Calculated properties

DFT (r2SCAN) predicts that hexagonal Ca6NiAs2 [P-62m] has a volume of 26.5 Å³/atom.
MS-B86bl predicts that the neutral He interstitial in trigonal LiRuF6 [P312] (supercell of 24 atoms) has a theoretical widest gap near the Fermi level of 1.495 eV and a theoretical gap between filled and empty levels of 1.495 eV.
DFT (r2SCAN) predicts that CrCoNi2S4 [P-42m] (remark: doubtful) has a volume of 17.4 Å³/atom.
DFT (r2SCAN) gives Pt at the Ag position (10-fold site) in hexagonal CaAg6Ga4 [P-6m2] (1 out of 18) a density of states within about 0.4 eV of the Fermi level of 0.348 states/eV per atom.